BEEF-vdW predicts that a neutral Ar interstitial in SrCu3O4 (P4/mmm) (32-atom cell) has a near-Fermi-level density of states (DOS, window half-width ≈ 0.4 eV) of 0.398 states/eV per atom, a spin polarization P close to the Fermi level of 4.10 %, a total spin magnetic moment of the cell of 1.768 Bohr magnetons and a largest on-site spin moment of 0.422 Bohr magnetons.

PET-MAD-S 1.6 (machine-learned potential) predicts that chalcopyrite AgInS₂ (I-42d) has a formation enthalpy of -0.59 eV atom⁻¹.

HSE06 gives a neutral missing Si atom (site 5 of 5) in GeSi₅ (P2) (Ge-rich environment, 48 atoms per supercell) (remark: doubtful: it includes the strain energy of another functional's geometry) an E_form of 4.12 eV.

HSE06 predicts that the (110) facet of FeCo₂Ni₂ (I4mm) (3.5 Å thick film) has a calculated E_g of 0.00 eV.

HSE06 gives In on the Pd site (next to 4 Ag, 2 Nb and 6 Pd) in NbPd₅Ag₂ (I4/mmm) (sublattice concentration 1/20) (remark: doubtful: it includes the strain energy of another functional's geometry) a substitutional energy of -0.17 eV.

optB88-vdW+U predicts that Ge on the C site (site 1 of 2) in SrZnC₂N₄ (P2₁/m) (sublattice concentration 1/8) has a calculated largest E_g near the Fermi energy of 2.281 eV and a calculated occupied-unoccupied gap of 2.281 eV.

HISS predicts that a (11-20) slab of SrCuAs (~8 Å thick, indexed on the ordered crystal's axes, outermost As replaced by Bi) has a calculated E_g of 0.00 eV.

HSE12 gives a neutral Hf vacancy (site 2 of 2) in Hf4C2SiGe (P-6m2) (32-atom cell) a near-Fermi-level density of states (DOS, window half-width ≈ 0.4 eV) of 0.222 states/eV per atom.

MACE-MPA-0 (machine-learned potential) gives the neutral Ag self-interstitial in Ba₅Ag₂Sn (Fmmm) (32-atom host supercell, chemical potentials taken from the elemental phases) an E_form of 0.35 eV.

r2SCAN+SOC gives the (11-20) surface of RbBiF6 (R-3) (3.9 Å film) a surface formation energy of 0.13 J m-2.

r2SCAN predicts that the (001) surface of CrRu3 (Pmmn) (13.8 Å film) has a near-Fermi-level density of states (DOS, window half-width ≈ 0.2 eV) of 0.909 states/eV per atom.

HSE06 gives a substitutional Ta impurity in fcc Cu (sublattice concentration 1/27) a near-Fermi-level density of states (DOS, window half-width ≈ 0.4 eV) of 0.351 states/eV per atom.

rev-vdW-DF2 predicts that ordered SnSe₀.₇₅S₀.₂₅ (Cm) has a D_calc of 5.877 g cm⁻³, an average nearest-neighbour interatomic distance of 2.712 Å, an a-axis length of 8.521 Å, a cell length b of 8.448 Å, a c lattice constant of 6.252 Å and a β (conventional cell) of 110.9 deg.

PET-MAD-S 1.6 (machine-learned potential) predicts that Si substituting for Ga in V2GaC (P63/mmc) (1 in 8) has a substitutional energy of 0.05 eV.

MACE-MPA-0 (machine-learned potential) gives In on the Ge site in BaSrGeSe₄ (P2₁/m) (sublattice concentration 1/4) a substitutional energy of 0.00 eV.

v2-sregTM gives vanadium on the Mn site in MoMnFeAl (P4mm) (sublattice concentration 1/8) a near-Fermi-level density of states (DOS, window half-width ≈ 0.4 eV) of 0.609 states/eV per atom.

PBEsol gives the (010) facet of Ba₂SiO₂S₂ (P2₁/m) (6.1 Å thick film) a surface formation energy of 0.45 J m-2.

HSE06 gives Ti₈AgPdZn₂ (I4/mmm) a calculated E_g of 0.00 eV.

PET-MAD-S 1.6 (machine-learned potential) predicts that the (11-20) facet of Ti₂SnN (R3m) (7.7 Å thick film) has a surface formation energy of 1.78 J m-2.

PBEsol gives Te on the As site in In₃AlN₃As (Pm) (sublattice concentration 1/4) a substitutional energy of 0.55 eV.

HSE06 gives V substituting for W (next to 8 W) in Ta4W5 (I4/mmm) (1 in 15) a substitutional energy of 0.26 eV.

PBEsol gives the (11-20) surface of YZrN2 (R-3m) (13.2 Å film) an E_vac − E_F of 2.30 eV.

MS0 gives a neutral Ni antisite on the Ag site in AgNi₂IO₆ (R3) (40-atom host supercell, chemical potentials taken from the elemental phases) (remark: doubtful: it includes the strain energy of another functional's geometry) an E_form of -2.50 eV.

r2SCAN predicts that Cd on the Ag site in Pd₅Au₂Ag (Pbam) (sublattice concentration 1/4) has an a-axis length of 5.649 Å, a cell length b of 11.28 Å, a c lattice constant of 3.980 Å, a ⟨d_NN⟩ (dopant site, 12-fold coordination) of 2.832 Å and a relative change in volume per atom of 0.313 %.